Calculated properties

* Ca5Dy3Mn3Ti5O24 in No. 1: HSE06 hybrid DFT enthalpy of formation -3.10 eV atom⁻¹
* inverse perovskite Sc3InN: r2SCAN meta-GGA shear modulus μ 89 GPa, Young's modulus E 212 GPa